| compound | symmetry | system | method | remark | result | measured |
|---|---|---|---|---|---|---|
| Cu2MgSiS4 | Pmn21 | - | Boltzmann equation in r²SCAN | - | relative coherence contribution to the lattice thermal conductivity at 300 K (BTE, r2SCAN) 3.71 %; lattice thermal conductivity anisotropy ratio κ_max/κ_min at 300 K (BTE, r2SCAN) 1.31; κ_lat along the lowest-conductivity axis (T = 300 K, r²SCAN) 4.09 W/(m K); mean relative phonon linewidth at 300 K (BTE, r2SCAN) 2.70 %; average κL at 300 K (BTE, r2SCAN) 4.79 W/(m K) | - |
| Ag2NiMnO4 | P2/m | - | r²SCAN+U | - | volume 11.8 Å³ per atom | - |
| Ra2Ge(010) surface | Pnma | - | r2SCAN | - | vacuum work function 2.16 eV | - |
| samarium disilicate (Sm2Si2O7) | P21/c | - | r2SCAN | - | shear modulus of elasticity 55 GPa; Young modulus 142 GPa | - |
| pseudowollastonite (CaSiO3) | C2/c | - | r²SCAN+rVV10 | - | lowest Γ-point optical vibrational wavenumber 75 cm-1; top of the phonon spectrum at Γ with the LO–TO correction applied 1176 cm-1 | - |
| ZrAuZn2 | Cmcm | - | the bands' velocities (r²SCAN, with PBEsol's spin-orbit correction) | - | Drude plasma frequency calculated with r2SCAN 4.42 eV | - |
| Ag2ZrTe3 | C2/m | start: r²SCAN | G0W0 from r²SCAN | - | lowest direct QP gap from one-shot GW starting from r2SCAN 1.04 eV; direct QP gap minus fundamental QP gap (G_0W_0 from r2SCAN) 0.13 eV | - |
| chalcopyrite cadmium germanium phosphide | - | - | Boltzmann equation in r²SCAN+rVV10 | - | relative coherence contribution to the lattice thermal conductivity at 300 K (BTE, r2SCAN) 1.00 %; lattice thermal conductivity anisotropy ratio κ_max/κ_min at 300 K (BTE, r2SCAN) 1.04; lattice thermal conductivity along the least conductive direction at 300 K (BTE, r2SCAN) 13.69 W/(m K); mean relative phonon linewidth at 300 K (BTE, r2SCAN) 0.68 %; average κL at 300 K (BTE, r2SCAN) 14.06 W/(m K) | thermal conductivity 0.11 W/(cm K) (polycrystal, 298.2 K, n-type, stoichiometric) |
| MgBe2Te3 | Cc | temperature: 300 | HSE06 | - | HSE06 BTE lattice thermal conductivity κL in the best-conducting direction at 300 K 16.72 W/(m K); κL,avg (300 K, isotopically pure, BTE, HSE06) 18.70 W/(m K); relative weight of the four-phonon channel in the scattering of phonons that carry heat, from HSE06-based Boltzmann transport at 300 K 10.2 %; HSE06 BTE mean free path Λ50 at 50% thermal conductivity accumulation at 300 K 133.1 nm; 300 K lattice thermal conductivity (LTC) along a from the Peierls–Boltzmann equation using HSE06 16.72 W/(m K); lattice thermal conductivity along the b axis at 300 K from the Boltzmann transport equation with HSE06 15.44 W/(m K) | - |
| YHf2Ga9 | P4/mmm | - | r2SCAN | - | theoretical energy gap 0.00 eV | - |
| OsAsP | P2/m | - | r²SCAN+rVV10 | - | density 10.37 g/cm3; decomposition energy ΔEd (compound minus competing phases) 42 meV/atom; cohesive energy (E_coh) 5.48 eV per atom | - |
| Ru2Al3 | P-3m1 | - | r2SCAN | - | formation energy per atom -0.49 eV per atom | - |
| PaAs | Fm-3m | - | anisotropic Eliashberg theory in PBEsol | - | Tc obtained by solving the anisotropic Eliashberg equations 0.0 K | - |
| Ca2Pt2In(111) surface | C2/c | - | r2SCAN | - | surface energy γ 1.01 J/m² | - |
| Cu2MoO5 | C2/m | - | r2SCAN | without LO-TO splitting | maximum zone-center phonon frequency (no LO-TO splitting) 933 cm-1 | - |
| Y4ZnGa3 | Imm2 | gap: HSE06, wavelength: 365, period: 100, width: 30, height: 150 | Meep, on r²SCAN | - | wire-grid polarizer extinction ratio at 365 nm 16.9 dB; wire-grid transmittance T at λ = 365 nm 67 % | - |
| Y2IrGe | Amm2 | - | r2SCAN | - | volume 22.2 Å³ per atom | - |
| Mg2VO3 | P-3m1 | temperature: 300, mass of: Mg, mass: 40.1 | Boltzmann equation in r²SCAN+U, with Mg's mass set to 40.1 | without scattering by spins | b-axis κL at 300 K (r2SCAN+U, phonon BTE, one element's mass altered) 25.31 W/(m K); c-axis lattice thermal conductivity at 300 K from the Boltzmann transport equation in r2SCAN+U with the atomic mass of one element modified 28.23 W/(m K) | - |
| TlFeMo2O8 | P-3m1 | - | HSE06 | - | volume 17.9 Å³ per atom | - |
| In2Se5(20-1) surface | C2/m | - | r²SCAN+rVV10 | - | surface energy γ 0.16 J/m² | - |
| half-Heusler HfCoBi | F-43m | - | r²SCAN+rVV10 | - | total magnetic moment per atom 0.00 μ_B/atom | - |
| B3 magnesium selenide | - | - | HSE06 | - | volume 26.4 Å³ per atom | - |
| wurtzite-derived Zn2PN3 | - | - | G0W0 from r²SCAN | - | offset of the lowest direct bandgap above the fundamental bandgap in one-shot GW before excitonic corrections 0.82 eV | - |
| CdAlSbSe | R3m | - | HSE06+D3 | - | theoretical energy gap 1.36 eV | - |
| Ca2Er3Te6 | C2/m | - | r²SCAN with the coupling to phonons | - | γ (r2SCAN) 8.15 mJ/(mol K²) | - |
| Ba3(BO3)As | P63/mmc | - | Boltzmann equation in r²SCAN | - | off-diagonal share of κ_lat at 300 K with the r2SCAN meta-GGA 8.00 %; mean relative phonon linewidth at 300 K (r2SCAN) 3.5 % | - |
| Ba2Pt3Ge5(321) surface | Ibam | - | r2SCAN | - | vacuum work function 3.58 eV | - |
| Sr3Ga2As4 | C2/c | - | r2SCAN | - | total magnetic moment per atom 0.00 μ_B/atom | - |
| ordered Sn0.5Si0.5O2 | I-4 | - | DD-r²SCANH with spin-orbit coupling | - | theoretical energy gap 7.74 eV | - |
| LiGaMo2O8(10-1) surface | P-1 | - | r2SCAN | - | surface energy γ 0.30 J/m² | - |
| TaNbO4 | C2/m | - | strained cells' stresses (r²SCAN) | - | AMSET input longitudinal modulus 274 GPa | - |
| ordered Ga0.2Al0.8Sb | Imm2 | - | r²SCAN+rVV10 | - | formation energy per atom -0.23 eV per atom | - |